MS0 gives NbCoAl (Pnma) (remark: doubtful: it includes the strain energy of another functional's geometry) a ΔEf of -0.4 eV atom⁻¹.